rev-vdW-DF2 predicts that Ru(CH₂CHCH₂)₂(a) → Ru(CH₂CHCH₂)(a) + CH₂CHCH₂(a) on the ruthenium (0001) surface (remark: this method missed its lab check; the barrier may be far too high, as the path may not begin at the reactant's lowest pose) has an activation energy from the adsorbed reactant of 0.62 eV.